SiCO4 in C2221, (110) surface plane, 13.3 Å thick film | DFT (PBEsol) | ⟨dNN⟩: 1.398 Å | film thickness measured between the outermost atomic centers: 14.09 Å | minimum atomic pair distance r_min: 1.192 Å